Computed values

1. hexagonal lanthanum sesquioxide (space group P-3m1), H_{i}-Si_{La} pair, charge +1, spin 1/2, about C1 symmetry, nucleus: O with 4 La at 2.32 to 2.43 Å, 4.6 Å from the atom with the most spin: r²SCAN on HSE06 geometries (remark: this charge is never the stable one; probably depends on the cell's size; in a test radical the isotropic part was over 25% off the all-electron value) isotropic ¹⁷O hyperfine coupling a -4.60 MHz, axial ¹⁷O hyperfine coupling b (A∥ = a + 2b) -4.21 MHz
2. polar orthorhombic hafnium(IV) oxide (space group Pca2_1), Sc_{Hf}-N_{O} pair, charge +1, spin 1/2, on the O site with 3 Hf at a mean 2.10 Å, about C1 symmetry, nucleus: O with 1 N at 1.39 Å, 2 Hf at 2.20 to 2.41 Å and 1 Sc at 2.27 Å, 1.39 Å from the atom with the most spin: DD-PBE0 on HSE06 geometries (remark: the electron may be partly the host's own) isotropic ¹⁷O hyperfine coupling a -10.6 MHz, axial ¹⁷O hyperfine coupling b (A∥ = a + 2b) -22.6 MHz, quadrupole coupling eQVzz/h of ¹⁷O -11.2 MHz, net spin on the atom (in its Voronoi cell) 0.123 electrons
3. α-Al2O3 (space group R-3c), Mg on Al's site next to Zn on Al's site, charge 0, spin 1, about C1 symmetry, nucleus: O with 3 Al at 1.87 to 2.00 Å and 1 Zn at 2.05 Å, 2.63 Å from the atom with the most spin: HSE06 isotropic ¹⁷O hyperfine coupling a -11.0 MHz, axial ¹⁷O hyperfine coupling b (A∥ = a + 2b) -14.2 MHz, net spin on the atom (in its Voronoi cell) 0.166 electrons, net s spin on the atom (in its PAW sphere) 0.004 electrons, net p spin on the atom (in its PAW sphere) 0.146 electrons
4. zircon-type hafnium(IV) silicate, Ge_{Hf} center, charge +1, spin 1/2, about C1 symmetry, nucleus: O with 1 Si at 1.61 Å and 2 Hf at 2.11 to 2.24 Å, 2.61 Å from the atom with the most spin: DD-PBE0 on HSE06 geometries isotropic ¹⁷O hyperfine coupling a -2.72 MHz, axial ¹⁷O hyperfine coupling b (A∥ = a + 2b) -7.49 MHz, quadrupole coupling eQVzz/h of ¹⁷O -2.34 MHz, net spin on the atom (in its Voronoi cell) 0.040 electrons
5. cubic yttrium sesquioxide (space group Ia-3), Bi_{Y} center, charge -3, spin 1/2, on the Y site with 6 O at a mean 2.28 Å, about C1 symmetry, nucleus: O with 3 Y at 2.10 to 2.27 Å, 3.2 Å from the atom with the most spin: HSE06 (remark: this charge is never the stable one) isotropic ¹⁷O hyperfine coupling a -10.2 MHz, axial ¹⁷O hyperfine coupling b (A∥ = a + 2b) -4.13 MHz, quadrupole coupling eQVzz/h of ¹⁷O -1.27 MHz, field-gradient asymmetry η 0.67, net spin on the atom (in its Voronoi cell) 0.039 electrons, net s spin on the atom (in its PAW sphere) 0.001 electrons
6. monoclinic zirconium(IV) oxide (space group P2_1/c), V_{O}-Ta_{Zr} pair, charge 0, spin 1/2, on the O site with 4 Zr at a mean 2.21 Å, about C1 symmetry, nucleus: O with 1 Ta at 2.04 Å and 2 Zr at 2.07 to 2.15 Å, 2.04 Å from the atom with the most spin: DD-PBE0 on HSE06 geometries isotropic ¹⁷O hyperfine coupling a 0.82 MHz, axial ¹⁷O hyperfine coupling b (A∥ = a + 2b) -4.57 MHz, quadrupole coupling eQVzz/h of ¹⁷O -1.63 MHz, net spin on the atom (in its Voronoi cell) 0.052 electrons
7. wurtzite zinc monoxide, N_{O}-Cu_{Zn} pair, charge +3, spin 1/2, about Cs symmetry, nucleus: O with 4 Zn at 1.89 to 1.99 Å, 4.05 Å from the atom with the most spin: DD-PBE0 on HSE06 geometries (remark: may be spin-contaminated) isotropic ¹⁷O hyperfine coupling a -1.78 MHz, axial ¹⁷O hyperfine coupling b (A∥ = a + 2b) -0.85 MHz, quadrupole coupling eQVzz/h of ¹⁷O -1.12 MHz, net spin on the atom (in its Voronoi cell) 0.004 electrons
8. β-gallium sesquioxide (space group C2/m), Ca_{Ga} center, charge 0, spin 1/2, on the Ga site with 6 O at a mean 2.00 Å, about C1 symmetry, nucleus: O with 3 Ga at 1.86 to 1.95 Å, 2.77 Å from the atom with the most spin: HSE06 isotropic ¹⁷O hyperfine coupling a -7.43 MHz, axial ¹⁷O hyperfine coupling b (A∥ = a + 2b) -7.02 MHz, quadrupole coupling eQVzz/h of ¹⁷O 6.70 MHz, field-gradient asymmetry η 0.16, net spin on the atom (in its Voronoi cell) 0.037 electrons, net s spin on the atom (in its PAW sphere) 0.001 electrons
9. magnesium monoxide (space group Fm-3m), B_{Mg}-B_{Mg} pair, charge +1, spin 1/2, about C2 symmetry, nucleus: O with 6 Mg at 2.01 to 2.13 Å, 4.05 Å from the atom with the most spin, mean of 2 alike: HSE06 (remark: this charge is never the stable one) isotropic ¹⁷O hyperfine coupling a -1.20 MHz, axial ¹⁷O hyperfine coupling b (A∥ = a + 2b) -0.34 MHz, quadrupole coupling eQVzz/h of ¹⁷O -0.27 MHz, field-gradient asymmetry η 0.59, net spin on the atom (in its Voronoi cell) 0.002 electrons, net p spin on the atom (in its PAW sphere) 0.001 electrons
10. rutile tin(IV) oxide (space group P4_2/mnm), Zn_{Sn}-Nb_{Sn} pair, charge 0, spin 1/2, about Cs symmetry, nucleus: O with 2 Sn at 2.14 to 2.17 Å and 1 Zn at 2.27 Å, with the most spin: PBEsol on HSE06 geometries isotropic ¹⁷O hyperfine coupling a -19.7 MHz, axial ¹⁷O hyperfine coupling b (A∥ = a + 2b) -75.5 MHz, quadrupole coupling eQVzz/h of ¹⁷O -4.86 MHz, net spin on the atom (in its Voronoi cell) 0.531 electrons
11. hafnium zirconate (space group Pc), Au_{Hf} center, polar orthorhombic phase, Hf and Zr in alternate (001) planes, charge 0, spin 1/2, about C1 symmetry, nucleus: O with 2 Zr at 2.06 to 2.13 Å and 1 Au at 2.20 Å, with the most spin: PBEsol on HSE06 geometries isotropic ¹⁷O hyperfine coupling a -50.3 MHz, axial ¹⁷O hyperfine coupling b (A∥ = a + 2b) -57.1 MHz, quadrupole coupling eQVzz/h of ¹⁷O -7.40 MHz, net spin on the atom (in its Voronoi cell) 0.359 electrons
12. rutile TiO2 (space group P42/mnm), Os on Ti's site, charge +3, spin 1/2, about D2h symmetry, nucleus: O with 1 Os at 1.84 Å and 2 Ti at 2.14 to 2.15 Å, 1.84 Å from the atom with the most spin, mean of 2 alike: DD-PBE0 on HSE06 geometries isotropic ¹⁷O hyperfine coupling a 1.03 MHz, axial ¹⁷O hyperfine coupling b (A∥ = a + 2b) 1.83 MHz, quadrupole coupling eQVzz/h of ¹⁷O -1.82 MHz, net spin on the atom (in its Voronoi cell) -0.016 electrons
13. zircon (ZrSiO4), V_{O}-V_{O} pair, charge -1, spin 1/2, about C2 symmetry, nucleus: O with 1 Si at 1.62 Å and 2 Zr at 2.12 to 2.32 Å, 2.32 Å from the atom with the most spin, mean of 2 alike: DD-PBE0 on HSE06 geometries (remark: this charge is never the stable one) isotropic ¹⁷O hyperfine coupling a -1.65 MHz, axial ¹⁷O hyperfine coupling b (A∥ = a + 2b) -1.40 MHz, quadrupole coupling eQVzz/h of ¹⁷O -2.89 MHz, net spin on the atom (in its Voronoi cell) 0.017 electrons
14. argutite (germanium(IV) oxide), Cr_{Ge} center, charge -1, spin 3/2, about D2h symmetry, nucleus: O with 2 Ge at 1.84 to 1.86 Å and 1 Cr at 1.94 Å, 1.94 Å from the atom with the most spin, mean of 4 alike: HSE06 isotropic ¹⁷O hyperfine coupling a 3.33 MHz, axial ¹⁷O hyperfine coupling b (A∥ = a + 2b) -1.43 MHz, quadrupole coupling eQVzz/h of ¹⁷O 6.97 MHz, field-gradient asymmetry η 0.73, net spin on the atom (in its Voronoi cell) 0.025 electrons, net s spin on the atom (in its PAW sphere) -0.001 electrons
15. cubic diindium trioxide, F_{O}-C_{O} pair, charge 0, spin 1/2, about C1 symmetry, nucleus: O with 4 In at 2.14 to 2.33 Å, 2.79 Å from the atom with the most spin: DD-PBE0 on HSE06 geometries (remark: this charge is never the stable one) isotropic ¹⁷O hyperfine coupling a -43.3 MHz, axial ¹⁷O hyperfine coupling b (A∥ = a + 2b) -15.7 MHz, quadrupole coupling eQVzz/h of ¹⁷O 2.49 MHz, net spin on the atom (in its Voronoi cell) 0.093 electrons
16. antiferrodistortive strontium titanium trioxide, Zn_{Ti} center, charge -1, spin 1/2, about C1 symmetry, nucleus: O with 1 Ti at 1.83 Å, 1 Zn at 2.06 Å and 3 Sr at 2.60 to 2.81 Å, 3.04 Å from the atom with the most spin: HSE06 (remark: this charge is never the stable one; some of the distortion may be the host's own) isotropic ¹⁷O hyperfine coupling a -5.46 MHz, axial ¹⁷O hyperfine coupling b (A∥ = a + 2b) -3.27 MHz, quadrupole coupling eQVzz/h of ¹⁷O -1.20 MHz, field-gradient asymmetry η 0.31, net spin on the atom (in its Voronoi cell) 0.018 electrons, net s spin on the atom (in its PAW sphere) 0.001 electrons
17. alpha-quartz SiO2 (space group P3221), interstitial Ir, charge 0, spin 1/2, about C1 symmetry, nucleus: O with 2 Si at 1.61 to 1.63 Å, 2.91 Å from the atom with the most spin: DD-PBE0 on HSE06 geometries isotropic ¹⁷O hyperfine coupling a -8.10 MHz, axial ¹⁷O hyperfine coupling b (A∥ = a + 2b) -2.33 MHz, quadrupole coupling eQVzz/h of ¹⁷O -5.57 MHz, net spin on the atom (in its Voronoi cell) 0.018 electrons